DFT results

RuCo₃NiSi₁₀ (ruthenium cobalt nickel silicide) (No. 8), at 8 GPa; GFN1-xTB (tight binding); volume: 13.7 Å³ per atom
Pt3RhAl4 (R3); PBE; volume: 14.7 Å³ per atom